Simulation summary

[r²SCAN] Sr2Ga3Al in P-6m2: shear modulus = 35 GPa, Young's modulus = 83 GPa